Simulation summary

## intermetallic Ir8In (I4/mmm, No. 139)
DFT (PBEsol) results
lowest zone-centre optic mode frequency (negative when imaginary): 105.4 cm⁻¹

## cesium potassium zinc arsenide (CsKZn2As2) (P-3m1, No. 164)
DFT (PBEsol) results
lowest zone-centre optic mode frequency (negative when imaginary): 44.31 cm⁻¹

## Pd2GeSi (P4mm, No. 99)
DFT (PBEsol) results
lowest zone-centre optic mode frequency (negative when imaginary): 111.1 cm⁻¹

## La3PdZn (C2/m)
DFT (PBEsol) results
lowest zone-centre optic mode frequency (negative when imaginary): 34.31 cm⁻¹